Computed values

| Formula | System | Method | Remark | Result |
|---|---|---|---|---|
| amorphous In-Zn-O with In:Zn = 2:1 | O atom (bonded to 3 In and 1 Zn; 2.88 Å from the defect) at an O vacancy holding one H (charge +1; as H on metal; the missing O was bonded to 2 In and 2 Zn; nearest metals Zn at 2.2 Å, Zn at 2.3 Å, In at 2.3 Å, In at 2.6 Å and In at 3.0 Å) | HSE06 on r2SCAN geometries | such values missed their lab check; a learned potential made the glass | C_Q (e²qQ/h) of ¹⁷O -3.90 MHz |
| amorphous Ga-Zn-O with Ga:Zn = 1:1 | O atom (bonded to 2 Ga and 1 Zn; 2.74 Å from the defect) at interstitial H (charge -1; as a hydroxyl; nearest metals Zn at 2.4 Å, Zn at 2.5 Å, Ga at 2.6 Å, Ga at 2.7 Å and Zn at 2.7 Å) | LAK on r2SCAN geometries | such values missed their lab check; a learned potential made the glass; metals trap two of the electrons; includes a lasting rearrangement of the glass | C_Q (e²qQ/h) of ¹⁷O 5.57 MHz |
| amorphous mixed oxide of indium, gallium and zinc in the atomic proportions 1:1:2 | O atom (bonded to 1 Ga and 3 Zn; 3.71 Å from the defect) at an O vacancy with one H 4.8 Å away (charge -1; as H on metal; the missing O was bonded to 1 In and 2 Zn; the metals nearest to the vacant site are In at 1.4 Å, Zn at 2.0 Å, Zn at 2.5 Å, Zn at 3.1 Å and Zn at 3.3 Å) | HSE06 on r2SCAN geometries | such values missed their lab check; a learned potential made the glass; metals trap two of the electrons, and in HSE06 such forms are almost never as stable as charge +1 | C_Q (e²qQ/h) of ¹⁷O -2.24 MHz |
| amorphous Ga-Zn-O with Ga:Zn = 2:1 | O atom (of a hydroxyl; neighbours Ga at 1.89 Å (which has 5 O); H at 0.963 Å; 0.96 Å from the defect) at interstitial H (charge -1; as a hydroxyl; nearest metals Ga at 2.4 Å, Zn at 2.7 Å, Ga at 2.8 Å, Ga at 3.0 Å and Ga at 3.0 Å) | DFT-r2SCAN | such values missed their lab check; a learned potential made the glass; metals trap two of the electrons | C_Q (e²qQ/h) of ¹⁷O -7.56 MHz; quadrupole asymmetry parameter η 0.59 |
| amorphous In-Ga-O with In:Ga = 1:1 | O atom (bonded to 2 In and 1 Ga at 1.79 to 2.17 Å), sample 7, generated by quenching, no defect introduced | DFT-r2SCAN | such values missed their lab check; a learned potential made the glass | C_Q (e²qQ/h) of ¹⁷O 5.43 MHz; quadrupole asymmetry parameter η 0.38 |
| amorphous In-Ga-O with In:Ga = 1:5 | O atom (neighbours Ga at 1.84 Å (which has 4 O), Ga at 1.88 Å (4 O), In at 2.26 Å (6 O); 3.8 Å from the defect) at an O vacancy holding one H (charge +1; as H on metal; the missing O was bonded to 3 Ga; nearest metals Ga at 1.5 Å, Ga at 1.9 Å, Ga at 3.4 Å, Ga at 3.6 Å and Ga at 3.6 Å) | HSE06 on r2SCAN geometries | such values missed their lab check; a learned potential made the glass; includes a lasting rearrangement of the glass; the sign means little, as η is near 1 | C_Q (e²qQ/h) of ¹⁷O 4.21 MHz; quadrupole asymmetry parameter η 0.94 |
| amorphous In-Zn-O with In:Zn = 1:1 | O atom (bonded to 1 In and 2 Zn; 3.04 Å from the defect) at an O vacancy (charge +2; the missing O was bonded to 1 In and 2 Zn; nearest metals Zn at 2.0 Å, Zn at 2.1 Å, In at 2.2 Å, Zn at 3.4 Å and Zn at 3.6 Å) | LAK on r2SCAN geometries | such values missed their lab check; a learned potential made the glass | C_Q (e²qQ/h) of ¹⁷O 4.22 MHz |
| amorphous In-Zn oxide (In:Zn = 1:2) | O atom (bonded to 3 In and 1 Zn; 3.96 Å from the defect) at an O vacancy holding one H (charge -1; as H on metal; the missing O was bonded to 4 Zn; nearest metals Zn at 1.8 Å, Zn at 1.8 Å, Zn at 2.0 Å, Zn at 2.1 Å and Zn at 2.9 Å) | LAK on r2SCAN geometries | such values missed their lab check; a learned potential made the glass; it may ionize in a larger cell; metals trap two of the electrons, and in HSE06 such forms are almost never as stable as charge +1 | C_Q (e²qQ/h) of ¹⁷O -1.92 MHz |
| amorphous mixed oxide of indium, gallium and zinc in the atomic proportions 3:1:1 | O atom (bonded to 3 In and 1 Ga; 3.95 Å from the defect) at interstitial H (charge -1; as a hydroxyl; nearest metals In at 2.7 Å, In at 2.7 Å, In at 2.7 Å, In at 2.8 Å and Ga at 3.1 Å) | LAK on r2SCAN geometries | such values missed their lab check; a learned potential made the glass; metals trap two of the electrons, and in HSE06 such forms are almost never as stable as charge +1; includes a lasting rearrangement of the glass | C_Q (e²qQ/h) of ¹⁷O 2.85 MHz |
| amorphous mixed oxide of indium, gallium and zinc in the atomic proportions 5:1:6 | O atom (bonded to 2 In and 2 Zn; to 2 In and 1 Zn without the defect; 2.60 Å from the defect) at interstitial H (charge +1; as a hydroxyl; nearest metals Zn at 2.2 Å, In at 2.5 Å, Zn at 2.5 Å, In at 2.5 Å and In at 2.6 Å) | LAK on r2SCAN geometries | such values missed their lab check; a learned potential made the glass | C_Q (e²qQ/h) of ¹⁷O -2.18 MHz |
| amorphous InGaZnO4 with a low mass density of 5.24 g cm⁻³ | O atom (bonded to 2 In and 1 Zn; to 1 In and 2 Zn without the defect; 2.77 Å from the defect) at an O vacancy with one H 3.7 Å away (charge -1; as H on metal; the missing O was bonded to 1 In and 2 Zn; the metals nearest to the vacant site are In at 1.7 Å, Zn at 1.8 Å, Zn at 1.9 Å, Zn at 2.5 Å and Zn at 3.2 Å) | DFT-r2SCAN | such values missed their lab check; a learned potential made the glass; metals trap two of the electrons, and in HSE06 such forms are almost never as stable as charge +1 | C_Q (e²qQ/h) of ¹⁷O 6.06 MHz; quadrupole asymmetry parameter η 0.23 |
| amorphous mixed oxide of indium, gallium and zinc in the atomic proportions 1:4:1 | O atom (bonded to 3 Ga; 2.79 Å from the defect) at an O vacancy (charge +2; the missing O was bonded to 2 Ga and 1 Zn; nearest metals Ga at 2.1 Å, Ga at 2.4 Å, Ga at 2.8 Å, Ga at 3.0 Å and Zn at 3.2 Å) | LAK on r2SCAN geometries | such values missed their lab check; a learned potential made the glass | C_Q (e²qQ/h) of ¹⁷O 5.17 MHz |
| amorphous mixed oxide of indium, gallium and zinc in the atomic proportions 3:1:2 | O atom (bonded to 3 In and 1 Zn; 3.08 Å from the defect) at an O vacancy holding two H (charge 0; as two H on metals; the missing O was bonded to 2 In, 1 Ga and 1 Zn; nearest metals In at 2.0 Å, In at 2.2 Å, Ga at 2.3 Å, Zn at 2.8 Å and Ga at 3.3 Å) | LAK on r2SCAN geometries | such values missed their lab check; a learned potential made the glass; includes a lasting rearrangement of the glass | C_Q (e²qQ/h) of ¹⁷O 2.14 MHz |
| amorphous mixed oxide of indium, gallium and zinc in the atomic proportions 4:2:3 | O atom (bonded to 1 In, 1 Ga and 1 Zn; 3.85 Å from the defect) at an O vacancy holding one H (charge -1; as H on metal; the missing O was bonded to 1 In, 1 Ga and 2 Zn; nearest metals Ga at 1.7 Å, Zn at 1.9 Å, Zn at 1.9 Å, In at 2.6 Å and Ga at 3.2 Å) | HSE06 on r2SCAN geometries | such values missed their lab check; a learned potential made the glass; metals trap two of the electrons, and in HSE06 such forms are almost never as stable as charge +1 | C_Q (e²qQ/h) of ¹⁷O 4.36 MHz |
| amorphous Ga-Zn-O with Ga:Zn = 5:1 | O atom (bonded to 3 Ga and 1 Zn; 2.41 Å from the defect) at an O vacancy holding two H (charge 0; as two H on metals; the missing O was bonded to 3 Ga; nearest metals Ga at 1.9 Å, Ga at 2.1 Å, Ga at 2.6 Å, Ga at 3.0 Å and Ga at 3.4 Å) | DFT-r2SCAN | such values missed their lab check; a learned potential made the glass | C_Q (e²qQ/h) of ¹⁷O 4.46 MHz; quadrupole asymmetry parameter η 0.37 |
| amorphous In-Ga-O with In:Ga = 3:1 | O atom (bonded to 3 In and 1 Ga; 3.43 Å from the defect) at an O vacancy holding two H (charge 0; as two H on metals; the missing O was bonded to 3 In and 1 Ga; nearest metals Ga at 2.1 Å, In at 2.2 Å, In at 2.2 Å, In at 2.3 Å and In at 3.6 Å) | LAK on r2SCAN geometries | such values missed their lab check; a learned potential made the glass | C_Q (e²qQ/h) of ¹⁷O -2.24 MHz |
| amorphous In-Ga-Zn oxide (In:Ga:Zn = 1:2:1) | O atom (of a hydroxyl; neighbours Ga at 1.89 Å (which has 4 O), Ga at 1.97 Å (5 O); H at 0.984 Å; 0.98 Å from the defect) at interstitial H (charge +1; as a hydroxyl; nearest metals Ga at 2.3 Å, Ga at 2.4 Å, In at 2.8 Å, Ga at 2.9 Å and In at 3.0 Å) | DFT-r2SCAN | such values missed their lab check; a learned potential made the glass; includes a lasting rearrangement of the glass | C_Q (e²qQ/h) of ¹⁷O 7.89 MHz; quadrupole asymmetry parameter η 0.32 |
| amorphous In-Zn-O with In:Zn = 5:1 | O atom (bonded to 3 In and 1 Zn; 3.24 Å from the defect) at an O vacancy holding two H (charge +2; as one H on metal and a hydroxyl; the missing O was bonded to 3 In; nearest metals In at 2.0 Å, In at 2.3 Å, In at 2.7 Å, Zn at 2.8 Å and In at 3.5 Å) | DFT-r2SCAN | such values missed their lab check; a learned potential made the glass | C_Q (e²qQ/h) of ¹⁷O -2.64 MHz; quadrupole asymmetry parameter η 0.56 |
| amorphous Ga-Zn oxide (Ga:Zn = 1:5) | O atom (neighbours Ga at 1.80 Å (which has 3 O), Ga at 1.86 Å (4 O), Zn at 1.99 Å (4 O); 2.76 Å from the defect) at an O vacancy (charge +2; the missing O was bonded to 2 Ga and 1 Zn; nearest metals Ga at 2.1 Å, Zn at 2.6 Å, Zn at 3.0 Å, Ga at 3.3 Å and Zn at 3.4 Å) | LAK on r2SCAN geometries | such values missed their lab check; a learned potential made the glass | C_Q (e²qQ/h) of ¹⁷O 4.91 MHz; quadrupole asymmetry parameter η 0.55 |
| amorphous mixed oxide of indium, gallium and zinc in the atomic proportions 1:3:2 | O atom (bonded to 2 Ga and 1 Zn; 2.63 Å from the defect) at an O vacancy with one H 2.1 Å away (charge -1; as H on metal; the missing O was bonded to 1 In, 1 Ga and 1 Zn; the metals nearest to the vacant site are Zn at 1.5 Å, Ga at 1.6 Å, In at 2.4 Å, Ga at 3.1 Å and Zn at 3.3 Å) | HSE06 on r2SCAN geometries | such values missed their lab check; a learned potential made the glass; the structure isn't a minimum in HSE06; metals trap two of the electrons, and in HSE06 such forms are almost never as stable as charge +1 | C_Q (e²qQ/h) of ¹⁷O 4.22 MHz |
| amorphous In-Ga-O with In:Ga = 1:2 | O atom (bonded to 1 In and 3 Ga at 1.93 to 2.43 Å), sample 3, generated by quenching, no defect introduced | DFT-r2SCAN | such values missed their lab check; a learned potential made the glass; the sign means little, as η is near 1 | C_Q (e²qQ/h) of ¹⁷O 2.86 MHz; quadrupole asymmetry parameter η 0.94 |
| amorphous mixed oxide of indium, gallium and zinc in the atomic proportions 2:3:1 | O atom (bonded to 2 In and 1 Ga; 2.94 Å from the defect) at an O vacancy holding one H (charge -1; as H on metal; the missing O was bonded to 1 In and 2 Ga; nearest metals Ga at 1.7 Å, In at 1.8 Å, Ga at 2.1 Å, Ga at 3.0 Å and Ga at 3.5 Å) | DFT-r2SCAN | such values missed their lab check; a learned potential made the glass; the structure isn't a minimum in HSE06; metals trap two of the electrons, and in HSE06 such forms are almost never as stable as charge +1; includes a lasting rearrangement of the glass | C_Q (e²qQ/h) of ¹⁷O 5.63 MHz; quadrupole asymmetry parameter η 0.32 |
| amorphous In-Zn-O with In:Zn = 1:3 | O atom (bonded to 1 In and 3 Zn; to 1 In and 2 Zn without the defect; 2.85 Å from the defect) at an O vacancy (charge +2; the missing O was bonded to 4 Zn; nearest metals Zn at 2.2 Å, Zn at 2.4 Å, Zn at 2.5 Å, Zn at 2.8 Å and Zn at 3.5 Å) | LAK on r2SCAN geometries | such values missed their lab check; a learned potential made the glass | C_Q (e²qQ/h) of ¹⁷O 4.35 MHz |
| amorphous In-Ga-Zn oxide (In:Ga:Zn = 5:1:3) | O atom (neighbours Ga at 1.88 Å (which has 4 O), Zn at 1.89 Å (3 O), Zn at 1.93 Å (4 O); 2.51 Å from the defect) at an O vacancy holding one H (charge -1; as H on metal; the missing O was bonded to 2 In and 2 Zn; nearest metals In at 1.7 Å, In at 2.0 Å, Zn at 2.3 Å, Zn at 2.9 Å and Ga at 3.6 Å) | LAK on r2SCAN geometries | such values missed their lab check; a learned potential made the glass; it may ionize in a larger cell; metals trap two of the electrons, and in HSE06 such forms are almost never as stable as charge +1 | C_Q (e²qQ/h) of ¹⁷O 4.68 MHz; quadrupole asymmetry parameter η 0.69 |
| amorphous In2O3 (a-In2O3) | O atom (bonded to 4 In at 2.11 to 2.27 Å), sample 7, generated by quenching, no defect introduced | DFT-r2SCAN | such values missed their lab check; a learned potential made the glass; the sign means little, as η is near 1 | C_Q (e²qQ/h) of ¹⁷O 2.44 MHz; quadrupole asymmetry parameter η 0.93 |
| amorphous mixed oxide of indium, gallium and zinc in the atomic proportions 3:2:1 | O atom (bonded to 2 In and 1 Zn; 2.55 Å from the defect) at an O vacancy (charge 0; the missing O was bonded to 1 Ga and 3 Zn; nearest metals Zn at 1.6 Å, Ga at 1.7 Å, Zn at 2.3 Å, Zn at 2.5 Å and In at 3.2 Å) | DFT-r2SCAN | such values missed their lab check; a learned potential made the glass | C_Q (e²qQ/h) of ¹⁷O 5.34 MHz; quadrupole asymmetry parameter η 0.33 |
| amorphous mixed oxide of indium, gallium and zinc in the atomic proportions 10:1:1 | O atom (bonded to 4 In at 2.11 to 2.24 Å), sample 7, generated by quenching, no defect introduced | DFT-r2SCAN | such values missed their lab check; a learned potential made the glass | C_Q (e²qQ/h) of ¹⁷O -2.42 MHz; quadrupole asymmetry parameter η 0.70 |
| amorphous In-Ga-Zn oxide (In:Ga:Zn = 4:1:1) | O atom (bonded to 4 In; to 3 In without the defect; 3.37 Å from the defect) at interstitial H (charge -1; as a hydroxyl; nearest metals In at 2.5 Å, In at 2.7 Å, In at 2.8 Å, In at 3.2 Å and In at 3.3 Å) | LAK on r2SCAN geometries | such values missed their lab check; a learned potential made the glass; metals trap two of the electrons, and in HSE06 such forms are almost never as stable as charge +1; includes a lasting rearrangement of the glass; the sign means little, as η is near 1 | C_Q (e²qQ/h) of ¹⁷O 2.10 MHz |
| amorphous mixed oxide of indium, gallium and zinc in the atomic proportions 1:1:4 | O atom (bonded to 1 Ga and 3 Zn; to 1 Ga and 2 Zn without the defect; 3.44 Å from the defect) at interstitial H (charge +1; as a hydroxyl; nearest metals Zn at 2.4 Å, Zn at 2.4 Å, Zn at 2.5 Å, Zn at 2.7 Å and In at 2.7 Å) | DFT-r2SCAN | such values missed their lab check; a learned potential made the glass | C_Q (e²qQ/h) of ¹⁷O 1.64 MHz; quadrupole asymmetry parameter η 0.21 |
| amorphous In-Zn oxide (In:Zn = 1:5) | O atom (bonded to 3 Zn; to 4 Zn without the defect; 1.63 Å from the defect) at interstitial H (charge +1; as a hydroxyl; nearest metals Zn at 2.3 Å, Zn at 2.4 Å, Zn at 2.8 Å, Zn at 2.8 Å and Zn at 2.8 Å) | LAK on r2SCAN geometries | such values missed their lab check; a learned potential made the glass | C_Q (e²qQ/h) of ¹⁷O 3.34 MHz |
| amorphous Ga2O3 (a-Ga2O3) | O atom (bonded to 4 Ga; 3.25 Å from the defect) at an O vacancy holding one H (charge -1; as H on metal; the missing O was bonded to 3 Ga; nearest metals Ga at 2.0 Å, Ga at 2.0 Å, Ga at 2.6 Å, Ga at 2.7 Å and Ga at 3.0 Å) | LAK on r2SCAN geometries | such values missed their lab check; a learned potential made the glass; metals trap two of the electrons | C_Q (e²qQ/h) of ¹⁷O 2.33 MHz |
| amorphous In-Ga oxide (In:Ga = 2:1) | O atom (bonded to 2 In and 1 Ga; 3.79 Å from the defect) at interstitial H (charge -1; as H on metal; nearest metals Ga at 1.6 Å, In at 2.3 Å, In at 2.9 Å, In at 3.5 Å and In at 3.6 Å) | LAK on r2SCAN geometries | such values missed their lab check; a learned potential made the glass; usually not the lowest form at this charge; includes a lasting rearrangement of the glass | C_Q (e²qQ/h) of ¹⁷O 5.09 MHz |